DFT results

Calculations on the (110) surface of VPtGa (space group I4mm) (7.8 Å film) with DFT-r2SCAN yield a calculated bandgap of 0.00 eV.